Computed values

Q: What does r²SCAN give for an O atom (neighbours Ga at 1.85 Å (which has 4 O), Ga at 1.86 Å (4 O), Ga at 1.96 Å (5 O); 3.0 Å from the defect) at an O vacancy (charge +2; the missing O was bonded to 3 Ga; nearest metals Ga at 2.2 Å, Ga at 2.6 Å, Ga at 2.6 Å, Ga at 3.1 Å and Ga at 3.2 Å) in amorphous oxide of In and Ga in the atomic ratio 1:2 (remark: not checked against measurements; a learned potential made the glass; includes a lasting rearrangement of the glass; without the cell's charged background, about 0.2 eV higher per unit of positive charge; with the core hole its sign may differ)?
A: The initial-state O 1s binding-energy shift (relative to its element's mean in the defect-free film) is 0.48 eV and the initial-state O 1s binding-energy shift (relative to the same atom without the defect) is 0.74 eV.

Task: estimate the r²SCAN result for an O atom (bonded to 5 Zn; to 4 Zn without the defect; 3.59 Å from the defect) at an O vacancy holding two H (charge +2; as one H on metal and a hydroxyl; the missing O was bonded to 1 Ga and 3 Zn; nearest metals Ga at 1.7 Å, Zn at 2.1 Å, Zn at 2.3 Å, Zn at 2.9 Å and Ga at 3.4 Å) in amorphous oxide of Ga and Zn in the atomic ratio 1:2 (remark: not checked against measurements; a learned potential made the glass; without the cell's charged background, about 0.2 eV higher per unit of positive charge; with the core hole its sign may differ).
Answer: initial-state O 1s binding-energy shift (relative to its element's mean in the defect-free film) 1.02 eV and initial-state O 1s binding-energy shift (relative to the same atom without the defect) 0.78 eV